Computed values

Ba1 O5 Sn1 Zr1 in No. 160
functional: DFT-r2SCAN
computed bandgap: 2.53 eV

Mn1 Mo1 O4 in No. 62
functional: DFT-HSE06
net magnetic moment μ: 0.00 μ_B/atom